DFT results

* Y2PtZn3 (space group Pmm2), In substituting for Zn (next to 2 Pt and 1 Zn), 1 in 24: PET-OMat-S (machine-learned potential) ΔE_sub 0.27 eV